Simulation summary

rSCAN run on AgCuIn4 [I422], Cd substituting for Ag, 1 in 4 (remark: doubtful: it includes the strain energy of another functional's geometry) finished: substitution energy = 0.37 eV
DFT (LDA) run on Ti3Zr2N5 [R-3m], O_N defect (next to 6 Ti), with 6.67% oxygen finished: density of electronic states g(E) within roughly 0.4 eV on either side of the Fermi level = 0.391 states/eV per atom
DFT (PBE) run on HfPbBa2O6 [Fm-3m], Ta_Pb defect, 1/4 substitution (remark: doubtful: it includes the strain energy of another functional's geometry) finished: substitution energy = -6.43 eV
GFN1-xTB (tight binding) run on Si2CGe [P63mc] finished: density of electronic states g(E) within roughly 0.4 eV on either side of the Fermi level = 0.131 states/eV per atom
revPBE run on CoYC2 (010) surface [Amm2], film 6.8 angstroms in thickness (remark: doubtful) finished: density of electronic states g(E) within roughly 0.2 eV on either side of the Fermi level = 0.422 states/eV per atom
DFT (PBE) run on InScN2 (11-20) surface [R-3m], film 8.2 angstroms in thickness finished: surface energy = 1.98 J/m2
PBE0@PBE run on ZnCdTe2 (11-20) surface [R3m], film 4.4 angstroms in thickness finished: computed E_g^dir = 3.643 eV
DFT (PBE) run on BaClBr (100) surface [P4/nmm], film 9.9 angstroms in thickness finished: ⟨d_NN⟩ = 3.146 Å, z_max − z_min of the slab's atomic positions = 8.409 Å, shortest interatomic contact = 3.094 Å
rev-vdW-DF2 run on HfZrO4 [Cmmm] finished: mean atomic volume = 12.6 Å3/atom
DFT (LDA) run on silicon dioxide (SiO2) [Cc], (010) face, film 8.8 angstroms in thickness (remark: doubtful: it includes the strain energy of another functional's geometry) finished: surface energy = 1.87 J/m2; vs experiment: SiO2 (phase not stated): mean surface energy 0.287 J/m² (surface free energy in vacuo)
DFT (PBEsol) run on MgCdZn2S4 [R3m], (11-20) surface, 5.9 Å film finished: ⟨d_NN⟩ = 2.314 Å, z_max − z_min of the slab's atomic positions = 4.450 Å, shortest interatomic contact = 2.239 Å
DFT (r2SCAN) run on In2NAs [R3m], H_i⁰ defect, (0001) biaxial strain ε = -2% (indexed on the ordered crystal's axes), 28 atoms per cell, elemental reference states finished: formation energy E_f = -0.13 eV
r2SCAN+rVV10 run on sulvanite-type Cu3TaSe4 [P-43m], neutral Cu-on-Ta antisite, 32-atom cell finished: total magnetic moment per cell = 2 μ_B, largest local spin magnetic moment μ_spin = 0.253 μ_B
revPBE run on BiAu2 [Fd-3m] finished: density of electronic states g(E) within roughly 0.4 eV on either side of the Fermi level = 0.275 states/eV per atom
DFT (PBE) run on NiCo2Ti3Si3 [Amm2] finished: a-axis length = 3.703 Å, lattice constant b = 10.44 Å, c-axis lattice parameter = 6.076 Å
DFT (PBEsol) run on SnCuMg [F-43m], B_i⁰ defect, 24 atoms/cell finished: density of electronic states g(E) within roughly 0.4 eV on either side of the Fermi level = 0.306 states/eV per atom